DFT results

With HSE06 on r²SCAN geometries, we obtain for an O atom (bonded to 1 In, 2 Ga and 1 Zn; 3.91 Å from the defect) at an O vacancy (charge 0; the missing O was bonded to 2 In and 1 Zn; nearest metals In at 1.6 Å, In at 1.9 Å, Zn at 3.4 Å, Zn at 3.4 Å and Zn at 3.5 Å) in amorphous InGaZnO4 of low density (5.53 g/cm³) (remark: such values missed their lab check; a learned potential made the glass) a C_Q(¹⁷O) of 3.78 MHz.